DFT results

Q: What does r2SCAN give for La2TiPt4Ge3 (P-4m2)?
A: The mean atoms-in-molecules (AIM) charge on La is 1.61 e, the mean atoms-in-molecules (AIM) charge on Ti is 1.38 e, the mean atoms-in-molecules (AIM) charge on Pt is -1.28 e and the mean atoms-in-molecules (AIM) charge on Ge is 0.18 e.

Task: estimate the HSE06 result for the yttrium copper scandium sulfide YCuSc$_{4}$S$_{8}$ (R3m, #160).
Answer: calculated band gap 2.12 eV

Q: What does r2SCAN give for BaAgScSeS$_{2}$ (Cmcm, #63)?
A: The principal component of the electric field gradient at the silver site is -4.38 ×10²¹ V/m², the asymmetry parameter of the electric field gradient at Ag is 0.89, the principal component of the electric field gradient at the barium site is -3.24 ×10²¹ V/m², the asymmetry parameter of the electric field gradient at Ba is 0.52, the abs(C$_{Q}$) for Ba is 18.5 MHz and the highest Ba NQR frequency is 9.65 MHz.

Task: estimate the r2SCAN result for BaLaNi2P2 (P-3m1).
Answer: ΔH$_{f}$ -1.08 eV atom⁻¹

Task: estimate the r²SCAN+rVV10 result for Y$_{8}$GaSb$_{3}$Te$_{4}$ (R-3m, #166).
Answer: calculated band gap in the presence of spin-orbit coupling 0.00 eV

Task: estimate the r2SCAN result for Ca2Pd5In (I4/mmm).
Answer: average Bader volume of Ca 11.6 Å^3, average Bader volume of Pd 20.1 Å^3 and average Bader volume of In 18.7 Å^3

Q: What does r2SCAN give for intermetallic V$_{2}$Ga$_{3}$Al$_{4}$ (C2/m, #12)?
A: The average Bader volume of V is 13.2 Å^3, the average Bader volume of Ga is 17.7 Å^3 and the average Bader volume of Al is 13.1 Å^3.

Task: estimate the r2SCAN result for La2Pd2SiP (P-6m2).
Answer: ħω_p (intraband, unscreened) 3.16 eV, minimum principal-axis bare plasma energy ħω_p,min 0.93 eV, lowest bulk plasmon energy 13.68 eV, α$_{s}$ (opaque sample) 51 %, visible transmittance T$_{vis}$ at a film thickness of 10 nm 44 % and spectral extent of optical hyperbolicity 0.08 eV

Q: What does r2SCAN give for CdSiAsP (Cc, #9)?
A: The principal component of the electric field gradient at the cadmium site is 6.78 ×10²¹ V/m², the asymmetry parameter of the electric field gradient at Cd is 0.10, the principal component of the electric field gradient at the silicon site is 0.31 ×10²¹ V/m², the asymmetry parameter of the electric field gradient at Si is 0.93, the principal component of the electric field gradient at the arsenic site is -13.6 ×10²¹ V/m² and the asymmetry parameter of the electric field gradient at As is 0.77.

Q: What does r2SCAN give for Sc2Hf2Zr5 (C2/m)?
A: The free-carrier plasma frequency is 3.58 eV, the rms electron group velocity at E$_{F}$ is 2.91 ×10⁵ m/s, the ρ·λ is 12.0 ×10⁻¹⁶ Ω m², the lowest plasma frequency ω$_{p}$ is 2.94 eV, the ω$_{p}$,max is 4.26 eV and the ρλ product along the best axis is 8.55 ×10⁻¹⁶ Ω m².

Q: What does r2SCAN give for the titanium rhodium nitride Ti$_{6}$Rh$_{2}$N (P2$_{1}$/c, #14)?
A: The principal component of the electric field gradient at the rhodium site is 3.99 ×10²¹ V/m², the asymmetry parameter of the electric field gradient at Rh is 0.34, the principal component of the electric field gradient at the nitrogen site is -0.20 ×10²¹ V/m², the asymmetry parameter of the electric field gradient at N is 0.62, the abs(C$_{Q}$) for N is 0.099 MHz and the highest N NQR frequency is 0.089 MHz.

Q: What does r²SCAN+rVV10 give for C$_{14}$H$_{28}$N$_{2}$O$_{8}$ (P-1, #2)?
A: The V/N is 7.7 A^3/atom.

Task: estimate the r²SCAN shifted to the HSE06 gap result for the rubidium strontium mercury fluoride Rb$_{3}$SrHg$_{2}$F$_{9}$ (P-3m1, #164).
Answer: direct absorption edge (α = 1 μm⁻¹) 4.25 eV, calculated onset energy in excess of the band gap E$_{g}$ 0.30 eV, direct absorption edge (α = 10 μm⁻¹) 5.99 eV, optical absorption coefficient for vertical transitions at a wavelength of 589 nm 0.00 per μm and photovoltaic efficiency limit of a 0.5 μm film from direct optical transitions 0.0 %

Task: estimate the r2SCAN result for the yttrium scandium copper germanide Y$_{2}$ScCu$_{4}$Ge$_{4}$ (Immm, #71).
Answer: principal component of the electric field gradient at the yttrium site 3.07 ×10²¹ V/m², asymmetry parameter of the electric field gradient at Y 0.16, principal component of the electric field gradient at the scandium site -1.39 ×10²¹ V/m², asymmetry parameter of the electric field gradient at Sc 0.83, abs(C$_{Q}$) for Sc 7.37 MHz and highest Sc NQR frequency 1.46 MHz

Task: estimate the r2SCAN result for YMo2Ge2C (P4/mmm).
Answer: minimum molybdenum–carbon bond distance d$_{min}$ 2.11 angstrom, minimum Ge–Ge interatomic distance 2.39 angstrom and minimum yttrium–carbon bond distance d$_{min}$ 2.74 angstrom

Task: estimate the r2SCAN result for Ta8WMo2 (C2/m).
Answer: interband contribution to ε$_{2}$ at 3 eV 18 and interband contribution to ε$_{2}$ at 5 eV 17